{"compound": "triclinic Ba4Sn3PbS8", "space_group": "P1", "method": "HSEsol", "remark": "doubtful: it includes the strain energy of another functional's geometry", "enthalpy of mixing ΔH_mix from the P21/c end members BaSnS2 and BaPbS2 [meV/atom]": -1.947}